According to r2SCAN, Al1 Se3 Y1 (Pm) has a formation energy of -1.59 eV per atom.
According to PBEsol, As2 Ba2 Sc1 (Ibam) has a formation energy of -1.12 eV per atom.